Compound & Space group & Case & Functional & Remark & Result \\
\hline
SiC & F-43m & B on Si's site at the perfect screw dislocation, Burgers vector 1/2⟨110⟩, line along ⟨110⟩, core structure: glide set, reconstructed with a double period, one defect per 12.3 Å of line & HSE06 on r²SCAN geometries & the same calculation in r2SCAN missed its lab check in Si & dislocation binding energy with the Fermi level at the middle of the band gap, positive if attractive, defect charge -1 in the bulk and +1 at the dislocation core 1.64 eV; segregation energy to the dislocation for charge state +1, sign chosen so that positive means attraction 3.66 eV; segregation energy to the dislocation for charge state 0, sign chosen so that positive means attraction 1.86 eV; segregation energy to the dislocation for charge state -1, sign chosen so that positive means attraction 0.38 eV \\
GaAs & F-43m, no. 216 & chromium replacing gallium at the arsenic core of the Lomer edge dislocation, Burgers vector 1/2⟨110⟩, line along ⟨110⟩, glide plane (001), core structure: 5/7 ring, one defect per 16.0 Å of line & HSE06 on r²SCAN geometries & the same calculation in r2SCAN missed its lab check in Si; may be much too strong, as the cell's other dislocations add to the shear; includes the potential of a charged line, which depends on the cell; the crystal between the cell's cores is strongly sheared & dislocation binding energy for a Fermi level 0.28 eV above the valence band maximum, positive if attractive 0.92 eV; dislocation binding energy for a Fermi level 0.69 eV above the valence band maximum, positive if attractive 1.26 eV \\
AlAs & F-43m & Zn on Al's site at the As core of the 90° Shockley partial, Burgers vector 1/6⟨112⟩, line along ⟨110⟩, glide plane (111), core structure: glide set, with the double-period reconstruction, one defect per 16.1 Å of line & HSE06 on r²SCAN geometries & the same calculation in r2SCAN missed its lab check in Si; includes the potential of a charged line, which depends on the cell & dislocation binding energy for a Fermi level 0.77 eV above the valence band maximum, positive if attractive 0.69 eV; dislocation binding energy for a Fermi level 1.45 eV above the valence band maximum, positive if attractive 0.69 eV \\
Si & Fd-3m, no. 227 & Cd substituting for Si at the Lomer dislocation, Burgers vector 1/2⟨110⟩, line along ⟨110⟩, glide plane (001), core structure: 5/7 ring, one defect per 15.4 Å of line & r²SCAN & this method missed its lab check; the crystal between the cell's cores is strongly sheared & segregation energy to the dislocation for charge state -1, sign chosen so that positive means attraction 1.77 eV; segregation energy to the dislocation for charge state -2, sign chosen so that positive means attraction 1.91 eV \\
GaSb & F-43m, no. 216 & Mg_Ga substitutional defect at a 90° Shockley partial with Sb core, Burgers vector 1/6⟨112⟩, line along ⟨110⟩, glide plane (111), core structure: glide set, with the double-period reconstruction, one defect per 17.3 Å of line & r²SCAN & this method missed its lab check in Si; includes the potential of a charged line, which depends on the cell & dislocation binding energy for a Fermi level 0.07 eV above the valence band maximum, positive if attractive 0.62 eV; dislocation binding energy for a Fermi level 0.35 eV above the valence band maximum, positive if attractive 0.62 eV \\